Computed values

Within time-dependent r2SCAN, MgAs₂ (space group #12) is found to have a main EELS peak energy (TDDFT) of 17.1 eV.